Calculated properties

r2SCAN+rVV10 predicts that Os₂As₂TeSe (space group P2₁, no. 4) has a crystallographic density D_x of 10.76 g/cm^3, a formation energy ΔE_cp relative to the most competing phases of 94 meV atom⁻¹ and a cohesive energy of 4.92 eV atom⁻¹. r2SCAN meta-GGA predicts that ScTa₂AlB₄ (space group P6₃/mmc, no. 194) has a cell volume per atom of 11.4 A^3/atom. r2SCAN+rVV10 predicts that RbSiF₅(1 1 3̄) surface (space group Cm, no. 8) has a specific surface energy of 0.14 J/m². r2SCAN meta-GGA predicts that Sc₂Zr₂GeSi₂Se (space group Cmcm, no. 63) has a crystallographic density D_x of 5.35 g/cm^3, a formation energy ΔE_cp relative to the most competing phases of 45 meV atom⁻¹, a cohesive energy of 5.56 eV atom⁻¹ and a N(E_F) of 0.44 per eV per atom. RPBE gives monoclinic Cu₆Sn₅(3 1 4̄) surface a specific surface energy of 0.61 J/m². r2SCAN meta-GGA predicts that VNi3 (space group Cmcm) has a formation energy per atom of -0.21 eV atom⁻¹. HSE06+D3 predicts that Y2Sn3S6 (space group C2/m) has a net magnetization of 0.00 μB/atom. HSE06 hybrid DFT predicts that IrAsS (space group Pmn21) has a calculated electronic band gap of 1.73 eV. r2SCAN meta-GGA gives SrFe2Ni3 (space group P6/mmm) a weighted surface energy of the Wulff shape of 1.60 J/m², a fractional area of the dominant set of symmetry-equivalent faces on the Wulff polyhedron of 34 %, a flatness of the crystal's equilibrium form of 1, an equilibrium crystal shape (ECS) elongation of 1.17, a sphericity of the equilibrium crystal shape of 0.97 and a nanoparticle formation energy (size 5 nm) of 0.199 eV atom⁻¹. r2SCAN meta-GGA gives VOs(1 1 0) surface (space group Pm3̄m, no. 221) an electron work function of 4.79 eV. HSE06+MBD-FI (on r2SCAN+rVV10's structures, with its gain from restacking) predicts that Nb4S9 (space group R3m) (scheme: MBD-FI, parts: layers) has an E_exf (HSE06+MBD-FI) of 8.8 meV/Å^2. r2SCAN+rVV10 gives NaSiSe₂(1 0 0) surface (space group P1̄, no. 2) a specific surface energy of 0.27 J/m². r2SCAN meta-GGA gives Sc₄ON₃ (space group Pm3̄m, no. 221) a surface energy of the most stable facet and termination of 1.22 J/m² and a WF of the most easily formed facet in its most stable termination of 1.67 eV. HSE06 hybrid DFT gives Cs3(H2S)3(SeH)2Br (space group Cm) a formation energy per atom of -0.59 eV atom⁻¹. r2SCAN+rVV10 gives Sc₂TiO₅(1 1 0) surface (space group Cmcm, no. 63) an ionization potential (IP) of 6.45 eV. the study of doping limits (r2SCAN, against HSE06's band edges) gives MgZn2O3 (space group P63mc) an n-type doping limit (E_CBM − E_F) of -1.44 eV and a p-type dopability limit above the valence band edge of 0.17 eV. r2SCAN+rVV10 predicts that V₄W₅Mo₃O₃₄ (space group P1, no. 1) has a formation energy per atom of -2.28 eV atom⁻¹. G0W0 from r2SCAN gives V₂W₂MoO₁₄ (space group P1, no. 1) a calculated G0W0 band gap of 3.08 eV. r2SCAN+rVV10 predicts that a neutral Ge vacancy in Mg₂GeTe₄ (space group Pnma, no. 62) (Ge-rich) has a defect formation enthalpy ΔH_f of 1.87 eV. r2SCAN+rVV10 predicts that silver fluoride (space group P6₃/mmc, no. 194) has a crystallographic density D_x of 7.66 g/cm^3, a formation energy ΔE_cp relative to the most competing phases of -14 meV atom⁻¹ and a cohesive energy of 3.20 eV atom⁻¹. As measured, AgF (Fm-3m) has a cohesive energy of 136 kcal/mol, or 2.95 eV per atom (six-coordinate structure). As measured, AgF (rock salt (B1), Fm-3m) has a density of 7.076 g/cm³. r2SCAN meta-GGA gives the (100) surface of ZrV26 (space group Im-3m) a specific surface energy of 2.33 J/m². r2SCAN meta-GGA predicts that Ta3C (space group R-3m) has a shear modulus of 53 GPa and a Young's modulus (Y) of 147 GPa. r2SCAN0 gives Sr₈Ca₇AuO₁₆ (space group P1̄, no. 2) a crystallographic density D_x of 4.83 g/cm^3 and a formation energy ΔE_cp relative to the most competing phases of 101 meV atom⁻¹. r2SCAN+rVV10 gives KSc₄Zr₄Nb₂C₉F₂ (space group R3̄m, no. 166) a cell volume per atom of 12.9 A^3/atom.